Computed values

[mBJ] Ge4N8SiZr [R3m, No. 160]: electron effective mass m* = 0.28 mₑ
[HISS] F2Mn2OS2Sr2 [I4/mmm, No. 139]: electron effective mass m* = 0.60 mₑ
[DFT-r2SCAN] Ag3AuTe2 [R32, No. 155] (remark: doubtful): electron effective mass m* = 0.32 mₑ
[rVV10] AlS2Sb3Se2Te2 [Cm, No. 8] (remark: doubtful): electron effective mass m* = 0.21 mₑ
[DFT-PBEsol] LiYAuAl [F-43m] (remark: doubtful: the gap is so narrow that the bands may be inverted): electron effective mass m* = 0.54 mₑ
[DFT-r2SCAN] CdHgTe4Zn2 [P-42m, No. 111]: electron effective mass m* = 0.07 mₑ
[DFT-PBEsol] Al2InN5Sc2 [R-3m, No. 166]: electron effective mass m* = 0.40 mₑ
[DFT-r2SCAN] As5Ga6P [C222, No. 21]: electron effective mass m* = 0.06 mₑ
[DFT-HSE06] SnGeSi8 [R3m]: electron effective mass m* = 0.27 mₑ
[SG4] GeO8Sn2Zr [I-4, No. 82]: electron effective mass m* = 0.28 mₑ
[SG4] Au2GeHgSSe2Te [P1, No. 1] (remark: doubtful): electron effective mass m* = 0.32 mₑ
[mTASK] AuGaS2 [Cc, No. 9]: electron effective mass m* = 0.35 mₑ
[DFT-PBEsol] AuKNa2Se2 [Pnnm, No. 58]: electron effective mass m* = 0.82 mₑ
[HSE06+D3(BJ)] Br4Ca2CdI2 [C2/m, No. 12]: electron effective mass m* = 0.37 mₑ
[DFT-PBEsol] K2TeBr4I2 [I4/mmm]: electron effective mass m* = 0.30 mₑ
[DFT (LDA)] Cl4Cu2Zn [P-42m, No. 111]: electron effective mass m* = 0.31 mₑ